Calculated properties

## LiSr2NTe (space group P4/mmm)
TPSS results
E_f: -1.06 eV/atom

## Nb3MoS5Se3 (space group P3m1)
rVV10 results
E_f: -0.95 eV/atom

## sodium rubidium bismuth oxide (NaRbBi2O4) (space group C2)
SevenNet-0 (machine-learned potential) results
E_f: -1.37 eV/atom

## CaYAgIn intermetallic (space group F-43m)
r2SCAN+rVV10 results
E_f: -0.47 eV/atom